Calculated properties

DFT (r2SCAN) gives the (10-11) surface of Zr5Si3N (space group P63/mcm) an electron work function of 3.20 eV. DFT-PBEsol gives Ti2V (space group I4/mmm, no. 139) a crystal density of 5.30 g/cm^3, an E_hull (compound itself excluded from the hull) of 101 meV per atom and a density of states at the Fermi level of 1.88 per eV per atom. r2SCAN+rVV10 predicts that the (0001) surface of PtS2 (space group R-3m, no. 166) has an ionization energy of 6.23 eV. r2SCAN+rVV10 gives CuHg2AlS4 (space group I-42m, no. 121) a cell volume per atom of 21.6 Å3/atom. DFT (r2SCAN) predicts that NiVO4 (space group C2/c, no. 15) has a G of 56 GPa and an elastic modulus of 141 GPa. the Boltzmann equation for a metal (on r2SCAN's electron-phonon coupling, with PBEsol's spin-orbit correction) gives HfRhGe (space group Pnma) an electron MFP at 300 K (r²SCAN, incl. SOC correction if any) of 1.7 nm, a phonon-limited electrical resistivity at 300 K (r2SCAN, including any spin-orbit correction) of 106.87 μΩ-cm, a ρ(300 K) for 8 nm × 8 nm wire (r2SCAN, SOC-corrected where applicable) of 105.2 μΩ-cm, a Drude scattering time τ at 300 K of 5.34 fs, a maximum-to-minimum directional resistivity ratio from r2SCAN with any spin-orbit coupling correction of 1.38 and a r2SCAN electron-phonon resistivity at 300 K in the lowest-resistivity direction, including any SOC correction of 92.85 μΩ-cm. hybrid DFT (HSE06) predicts that Al4Se3 (space group Pnnm, no. 58) has a calculated band gap of 0.66 eV. r2SCAN, of the electrons alone, at long wavelengths gives ScAlO3 (space group R-3) an optical birefringence of 0.051 and a refractive index (RI) of 1.960. r2SCAN, quasi-harmonic to first order gives BaCr2O4 (space group Pmmn, no. 59) an α_V/3 at 300 K (r2SCAN) of 6.5 ppm/K, a mean linear CTE (300–1000 K, r2SCAN) of 7.8 ppm/K, a r2SCAN Grüneisen parameter γ at 300 K of 1.03 and a r2SCAN thermal pressure coefficient at 300 K of 2.44 MPa/K. r2SCAN with the gap of HSE06, with independent particles gives ScGaO3 (space group C2/m, no. 12) a max. principal RI (λ = 450 nm) of 1.98. r2SCAN+rVV10 predicts that CdZnGe2P4 (space group I-4, no. 82) has a calculated E_g^dir of 1.47 eV. hybrid DFT (HSE06) gives BaTi2Nb2O6 (space group P4/mmm, no. 123) a crystal density of 6.28 g/cm^3 and an E_hull (compound itself excluded from the hull) of 39 meV per atom. DFT-PBEsol gives NaBa2O (space group Cmme, no. 67) (wavelength: 555, thickness: 200) a polarization-dependent reflectance difference (555 nm) of 18 points. r2SCAN+rVV10 gives P2Te2O9 (space group Cc) a formation energy of -1.81 eV atom⁻¹. As measured, it has a formation enthalpy of -2264.4 kJ/mol (298 K). r2SCAN+rVV10 predicts that InAs (space group Pnnm, no. 58) has a crystal density of 5.60 g/cm^3 and a cohesion energy of 3.14 eV atom⁻¹. In the lab, InAs (zincblende, F-43m) shows a density of 5.667 g/cm³ and a cohesive energy of 3.13 eV per atom. perturbation theory (r2SCAN) predicts that PtSnSe (space group P213) has a high-frequency dielectric constant used as input to AMSET of 21.7.